With r2SCAN with spin–orbit coupling, we obtain for Tl2HfF6 (P-3m1) an electronic band gap at the r2SCAN+SOC level of 5.13 eV.
Calculations on CaRh3Si2 (P6/mmm) with DFT (r2SCAN) yield a DOS at the Fermi level of 0.32 per eV per atom.
With DFT (r2SCAN), we obtain for Ba2Mg12Ge7 (P-3) an electron effective mass m* of 0.55 m₀.
Calculations on NaTl2WF6 (C2/m) with r2SCAN+U yield an average atomic basin volume of sodium from Bader analysis of 7.5 Å^3, an average atomic basin volume of thallium from Bader analysis of 27.2 Å^3, an average atomic basin volume of tungsten from Bader analysis of 13.1 Å^3 and an average atomic basin volume of fluorine from Bader analysis of 14.3 Å^3.
Calculations on LuMn6Ge6 (P6/mmm) with DFT (r2SCAN) yield a G of 99.7 GPa, a tensile modulus of 241 GPa, a Poisson's ratio σ of 0.21, a ρ_calc of 8.37 g cm⁻³, a bulk modulus B of 137 GPa and a universal anisotropy factor AU of 0.11.
Calculations on TlPuGe2Br8 (P-1) with r2SCAN+rVV10 yield a density of states effective mass for electrons of 12 m₀, an effective density of states at the conduction band edge at room temperature of 1.1e+21 cm^-3, an energy separation to the next conduction band of the same spin of 0.00 eV, a ΔE from CBM to opposite-spin CBM of 1.34 eV, a valence-band density-of-states effective mass of 16 m₀ and an effective density of states for holes at room temperature of 1.7e+21 cm^-3.
With r2SCAN+rVV10 shifted to the HSE06 gap, we obtain for K2MgThTe4 (P2/m) a zero-frequency electronic refractive index of 2.51, an ε∞ of 6.31, an index of refraction at 589 nm of 2.84, a birefringence in the long-wavelength limit of 0.183, an optical birefringence at 589 nm of 0.334 and an absorption threshold for vertical transitions at α = 1 μm⁻¹ of 2.38 eV.
Calculations on SrMgZnIn2 (I-4m2) with DFT (r2SCAN) yield a small-sphere absorption in water over the 400–700 nm range of 16 μm²/μm³ and a small-sphere absorption in water over the 700–1350 nm range of 7.4 μm²/μm³.